amorphous In-Ga-Zn oxide (In:Ga:Zn = 2:1:3), O atom (bonded to 1 In and 2 Zn at 1.90 to 2.12 Å), defect-free, quenched sample 6 / HSE06 on r2SCAN geometries (remark: such values missed their lab check; a learned potential made the glass) / nuclear quadrupole coupling constant C_Q of ¹⁷O 3.96 MHz